rev-vdW-DF2 predicts that the reaction Hf(N(CH3)2)2N* + H* → Hf(N(CH3)2)N* + HN(CH3)2* on Hf/N-terminated HfN(100) (remark: the program warned about an electronic state; the saddle is only one stage's, and another may be higher; a much lower path may exist; DFT didn't follow the whole path) has a Hf-N bond length in the transition state (breaking bond) of 2.55 Å, a length of the forming N-H bond in the transition state of 1.41 Å, an abs(ν_imag) at the TS, rigid slab of 1417 cm⁻¹, a net atomic Bader charges summed over the adsorbate in the transition state of -0.59 e and a zero-point energy contribution to the forward activation barrier of 0.03 eV.